First-principles data

At the PBEsol on HSE06 geometries level, a chlorine dopant on an oxygen site neighboring an yttrium dopant on an aluminum site (Cl_O–Y_Al) in alpha-Al2O3 (R-3c, rhombohedral) (charge 0, spin 1/2, about C1 symmetry, nucleus: O with 3 Al at 1.83 to 1.97 Å and 1 Y at 2.35 Å, 2.35 Å from the atom with the most spin) (remark: this charge is never the stable one) shows an isotropic hyperfine parameter a for ¹⁷O of -35.0 MHz, an electron–nuclear dipolar coupling constant T for ¹⁷O (A∥ = A_iso + 2T) of -1.11 MHz, a quadrupolar coupling constant χ of oxygen-17 of 2.36 MHz and a ∫(ρ↑ − ρ↓) dV over the atom's Voronoi cell of 0.026 electrons.